Simulation summary

Rh6Ca2B (space group Fm-3m, #225) / PBEsol / lowest zone-center optical phonon frequency (negative if imaginary) 90.97 cm^-1
CrPd4 (space group I4/m) / HSE06 (remark: not the ground state) / magnetic moment per atom 0.73 μ_B/atom